According to OFR2, a neutral Rh-on-Pt antisite in MoRhPt (space group I4mm) (27-atom cell) has a density of states within about 0.4 eV of the Fermi level of 0.782 states/eV per atom.

At the HSE level, Zr4AlN3 (space group P63/mmc) shows a density of states within about 0.4 eV of the Fermi level of 0.209 states/eV per atom.

At the HSE level, a neutral vacancy on the Ba sublattice in tetragonal Ba2GaAl4Si3 (space group P-4m2, #115) (supercell of 30 atoms) shows a density of states within about 0.4 eV of the Fermi level of 0.241 states/eV per atom.

At the r²SCAN+SOC level, Ga substituting for Zn in tetragonal AgCuZnGeTe4 (space group I-4, #82) (1 out of 5) shows a density of states within about 0.4 eV of the Fermi level of 0.182 states/eV per atom.

At the r²SCAN level, tetragonal LaMnRhGe2 (space group I-4m2, #119) shows a density of states within about 0.4 eV of the Fermi level of 0.509 states/eV per atom and a largest spin moment on one atom of 3.761 μB.

At the LDA level, Ga substituting for Ni in Ni (space group Fm-3m) (1 in 27) shows a density of states within about 0.4 eV of the Fermi level of 1.487 states/eV per atom, a spin polarisation near the Fermi level of -54.38 %, a net spin moment of the cell of 14.46 μB and a largest spin moment on one atom of 0.638 μB.

At the HSE level, Se substituting for P (next to 3 Nb and 3 Ti) in trigonal TiNb3C2P2 (space group P3m1, #156) (1 out of 8) shows a density of states within about 0.4 eV of the Fermi level of 0.246 states/eV per atom.

According to r²SCAN, Ga substituting for Al in cubic Pt3Al (space group Pm-3m, #221) (1 out of 8) has a density of states within about 0.4 eV of the Fermi level of 0.583 states/eV per atom.

According to r²SCAN, Rh2Cu5 (space group P-1) has a density of states within about 0.4 eV of the Fermi level of 0.922 states/eV per atom.

At the HSE level, Co substituting for Ir in L10 VIr (space group P4/mmm, #123) (1 out of 16) (remark: doubtful: the cells may differ in a second way, such as a distortion that only some of them made, so their differences needn't come from the stated change) shows a density of states within about 0.4 eV of the Fermi level of 0.568 states/eV per atom.

At the r²SCAN+rVV10 level, triclinic Ca3Cu8Ga3 (space group P-1, #2) shows a density of states within about 0.4 eV of the Fermi level of 0.394 states/eV per atom.

According to GGA-PBEsol, a neutral vacancy on the La sublattice in tetragonal La2Au3ZnGa4 (space group P-4m2, #115) (supercell of 30 atoms) has a density of states within about 0.4 eV of the Fermi level of 0.485 states/eV per atom.

According to HSE, Si substituting for Ge in tetragonal Ni5SnGe (space group P4/mmm, #123) (1 out of 4) has a density of states within about 0.4 eV of the Fermi level of 0.198 states/eV per atom.

At the SOGGA level, a neutral vacancy on the Ga sublattice in tetragonal Sc2CuGa2 (space group P4/mbm, #127) (supercell of 30 atoms) shows a density of states within about 0.4 eV of the Fermi level of 0.681 states/eV per atom.

At the r²SCAN level, neutral antisite Cr on the Ir sublattice (site 1 of 5) in orthorhombic CrIr5 (space group Amm2, #38) (supercell of 36 atoms) shows a density of states within about 0.4 eV of the Fermi level of 0.859 states/eV per atom.

According to SCAN+rVV10, S substituting for N (site 3 of 7) in trigonal V2W6CN7 (space group P3m1, #156) (14.3% S doping) has a density of states within about 0.4 eV of the Fermi level of 0.418 states/eV per atom.

At the r²SCAN level, a neutral C vacancy (site 5 of 7) in TiHf5NbC7 (space group Cm) (42-atom cell) shows a density of states within about 0.4 eV of the Fermi level of 0.196 states/eV per atom.

According to r²SCAN, a neutral vacancy on the Mg sublattice (next to 10 Mg and 2 Pd) in trigonal Mg5Pd (space group P31m, #157) (supercell of 72 atoms) has a density of states within about 0.4 eV of the Fermi level of 0.378 states/eV per atom.

According to r²SCAN+rVV10, a neutral interstitial O atom in hexagonal Sc6MnAs2 (space group P-62m, #189) (supercell of 27 atoms) has a density of states within about 0.4 eV of the Fermi level of 0.710 states/eV per atom.

At the AM05 level, Ru substituting for Ir in tetragonal ZrTaIr2 (space group P4/mmm, #123) (1 out of 16) shows a density of states within about 0.4 eV of the Fermi level of 0.731 states/eV per atom.

According to rMS-RPBEl, Cu substituting for Pd in MgPd3Au3 (space group P63/m) (1 in 12) has a density of states within about 0.4 eV of the Fermi level of 0.353 states/eV per atom.

According to r²SCAN, a neutral Nb interstitial in KBa3Nb4O12 (space group P4/mmm) (40-atom cell) has a density of states within about 0.4 eV of the Fermi level of 0.284 states/eV per atom.

At the r²SCAN level, tetragonal PtNiCu2 (space group P4/mmm, #123) shows a density of states within about 0.4 eV of the Fermi level of 1.136 states/eV per atom, a spin polarisation near the Fermi level of -27.40 % and a largest spin moment on one atom of 0.328 μB.

According to revTPSS, trigonal Ti4CSb2P (space group P-3m1, #164) has a density of states within about 0.4 eV of the Fermi level of 0.615 states/eV per atom.

At the LDA level, cubic Ir7Ga (space group Fm-3m, #225) shows a density of states within about 0.4 eV of the Fermi level of 0.807 states/eV per atom.

According to HISS, tetragonal Li2WPd9 (space group P4/mmm, #123) has a density of states within about 0.4 eV of the Fermi level of 0.440 states/eV per atom.

At the rMS-RPBEl level, Hf substituting for Sc (site 1 of 3) in monoclinic Sc5SiS5 (space group C2/m, #12) (1 out of 20) shows a density of states within about 0.4 eV of the Fermi level of 0.231 states/eV per atom.

According to r²SCAN, Mn substituting for Cr in VCr2AlB4 (space group Pmmm) (1 in 8) has a density of states within about 0.4 eV of the Fermi level of 0.354 states/eV per atom.

At the GGA-PBEsol level, tetragonal Hf4InSn (space group P4/mcc, #124) shows a density of states within about 0.4 eV of the Fermi level of 0.753 states/eV per atom.

At the r²SCAN level, neutral antisite Mg on the Zr sublattice (site 2 of 2) in orthorhombic MgZr3 (space group Pmmn, #59) (supercell of 32 atoms) shows a density of states within about 0.4 eV of the Fermi level of 1.021 states/eV per atom.

According to r²SCAN, Li substituting for Ag in tetragonal Ti3Ag (space group P4/nmm, #129) (1 out of 8) has a density of states within about 0.4 eV of the Fermi level of 1.102 states/eV per atom.

At the HSE level, tetragonal MgLa2Ni4Sb3 (space group P-4m2, #115) shows a density of states within about 0.4 eV of the Fermi level of 0.395 states/eV per atom.